Computed values

tetragonal Al4C2SSe in I-4, #82
functional: DFT-PBEsol
electron effective mass: 0.31 m_e

tetragonal RbNaCdTe2 in I-4m2, #119
functional: hybrid DFT (HSE06)
computed band gap: 1.83 eV

tetragonal SrCaCu2Si2 in P4mm, #99
functional: DFT-PBEsol
remark: without LO-TO splitting
highest zone-center phonon: 295 cm-1

KLiMgTe2 in I-4m2
functional: PET-OMAD-S (machine-learned potential)
bulk modulus: 19 GPa

MgCu2SiS4 in Pmn21, -1.2% biaxial strain in the (010) plane
functional: DFT (r2SCAN)
lowest optical phonon at the zone centre (negative if imaginary): 59.79 cm⁻¹
mean electronic relative permittivity: 6.044
long-wavelength refractive index (mean over directions): 2.458

CsAgSnCl6 in P312, +6.75% shear strain between [11-20] and [1-100]
functional: DFT (r2SCAN)
energy relative to the unstrained cell: 2.024 meV/atom
shear stress: 0.280 GPa

rhombohedral Mo2Ru4AgAl in R-3m, #166, under uniaxial strain of -3.6% in the [0001] direction, other dimensions fixed
functional: DFT (r2SCAN)
mean distance to the nearest neighbour: 2.512 Å
shortest distance from Mo to its first shell of neighbours: 2.521 Å
longest distance from Mo to its first shell of neighbours: 3.060 Å

trigonal CGe7 in P3m1, #156
functional: AM05
computed band gap: 0.00 eV